First-principles data

Calculations on monoclinic ordered ZrSi₁.₅Ge₀.₅ (space group #6) with PW91 yield a mean density of states in a window of roughly ±0.4 eV centred on E_F of 0.265 states/eV per atom and a ΔH_mix relative to ZrGe₂ (Cmcm) and ZrSi₂ (Cmcm) of 7.291 meV/atom.

Calculations on a substitutional Pt impurity at the Cu site in trigonal AuCuSb₂ (space group #164) (sublattice concentration 1/9) with DFT-PBEsol (remark: doubtful: the average over energy may be far from the value at the Fermi level itself, and can even change the other way) yield a mean density of states in a window of roughly ±0.4 eV centred on E_F of 0.388 states/eV per atom.

Calculations on a substitutional Ga impurity at the Al site in A15 V₃Al (dopant: Ga, 25%) with DFT-PBE (remark: doubtful) yield a mean density of states in a window of roughly ±0.4 eV centred on E_F of 1.462 states/eV per atom, a spin polarization near the Fermi level of -3.78 % and a cell spin magnetic moment of 2.304 μB.

With vdW-DF2, we obtain for a substitutional Pd impurity at the Rh site in tetragonal RhCoAl₂ (space group #123) (dopant: Pd, 25%) a mean density of states in a window of roughly ±0.4 eV centred on E_F of 0.382 states/eV per atom, a spin polarization near the Fermi level of 20.57 %, a cell spin magnetic moment of 1.716 μB and a maximum atom-resolved spin moment of 0.466 μB.

Calculations on a sheet of V2SnPtS4Se4 with DFT-PBE yield a mean density of states in a window of roughly ±0.4 eV centred on E_F of 0.523 states/eV per atom, a spin polarization near the Fermi level of 70.71 % and a maximum atom-resolved spin moment of 1.122 μB.

With AM05, we obtain for Cd substituting for Au in Au2Bi (space group Fd-3m) (6.25% Cd) a mean density of states in a window of roughly ±0.4 eV centred on E_F of 0.259 states/eV per atom.

Calculations on a substitutional As impurity at the S site (site 1 of 7) in monoclinic ordered TaMoS₃.₅Te₀.₅ (space group #8) (dopant: As, 14.3%) with DFT (LDA) yield a mean density of states in a window of roughly ±0.4 eV centred on E_F of 0.497 states/eV per atom.

Calculations on rocksalt HfN with DFT-PBEsol (remark: doubtful) yield a mean density of states in a window of roughly ±0.4 eV centred on E_F of 0.282 states/eV per atom.

With DFT (r2SCAN), we obtain for hcp Ir (space group #194) a mean density of states in a window of roughly ±0.4 eV centred on E_F of 1.162 states/eV per atom.

Calculations on neutral Ir on the Te site (site 2 of 2) in triclinic Ir₃Te₄Se₄ (space group #2) (33-atom supercell) with rev-vdW-DF2 yield a mean density of states in a window of roughly ±0.4 eV centred on E_F of 0.394 states/eV per atom.

With DFT (r2SCAN), we obtain for tetragonal CoZrP₂ (space group #129) a mean density of states in a window of roughly ±0.4 eV centred on E_F of 0.573 states/eV per atom.

Calculations on cubic Sc₃MgC (space group #221) with DFT-PBE yield a mean density of states in a window of roughly ±0.4 eV centred on E_F of 0.980 states/eV per atom.

With AM05, we obtain for neutral Hf on the Al site (site 1 of 2) in hexagonal Laves phase HfAl₂ (36-atom supercell) a mean density of states in a window of roughly ±0.4 eV centred on E_F of 0.491 states/eV per atom.

With SCAN, we obtain for a neutral B interstitial in YB6 (space group Pm-3m) (28-atom cell) a mean density of states in a window of roughly ±0.4 eV centred on E_F of 0.092 states/eV per atom.

With DFT (LDA), we obtain for Ti2TaCo6Al3 (space group Pmm2) a mean density of states in a window of roughly ±0.4 eV centred on E_F of 0.765 states/eV per atom and a maximum atom-resolved spin moment of 0.001 μB.

With DFT (r2SCAN), we obtain for a neutral C interstitial in α-Ti (space group P63/mmc) (36-atom cell) a mean density of states in a window of roughly ±0.4 eV centred on E_F of 1.006 states/eV per atom.

With DFT (LDA), we obtain for a substitutional Fe impurity at the Ni site in tetragonal NiZnAl₄ (space group #97) (sublattice concentration 1/4) a mean density of states in a window of roughly ±0.4 eV centred on E_F of 0.403 states/eV per atom.

Calculations on monoclinic Li₂PdPt₂SN₈ (space group #12) with DFT-PBE yield a mean density of states in a window of roughly ±0.4 eV centred on E_F of 0.572 states/eV per atom and a ΔH_mix relative to Li₂Pd₃SN₈ (R3̄m) and Li₂Pt₃SN₈ (R3̄m) of -6.283 meV/atom.

Calculations on a neutral missing C atom (site 2 of 2) in trigonal Ta₆C₂N (space group #149) (27-atom supercell) with DFT-PBE yield a mean density of states in a window of roughly ±0.4 eV centred on E_F of 0.382 states/eV per atom.

With DFT (LDA), we obtain for a substitutional Cd impurity at the Al site in orthorhombic AgCuAl (space group #44) (dopant: Cd, 11.1%) a mean density of states in a window of roughly ±0.4 eV centred on E_F of 0.233 states/eV per atom.

Calculations on a substitutional Te impurity at the Sb site in trigonal Ga₃PAsSb (space group #156) (dopant: Te, 25%) with DFT-PBEsol yield a mean density of states in a window of roughly ±0.4 eV centred on E_F of 0.150 states/eV per atom.

With r2SCAN+rVV10, we obtain for a substitutional Bi impurity at the Si site (next to 5 Ge and 5 W) in monoclinic WGeSi (space group #8) (sublattice concentration 1/12) a mean density of states in a window of roughly ±0.4 eV centred on E_F of 0.179 states/eV per atom.

With DFT-PBEsol, we obtain for Ti6BSi2 (space group P-62m) a mean density of states in a window of roughly ±0.4 eV centred on E_F of 0.702 states/eV per atom.

With DFT-PBE, we obtain for a substitutional F impurity at the O site in tetragonal Y₂BiO₂ (space group #139) (-0.75% biaxial strain in the (001) plane (indexed on the ordered cell), 1 in 10) a mean density of states in a window of roughly ±0.4 eV centred on E_F of 0.117 states/eV per atom.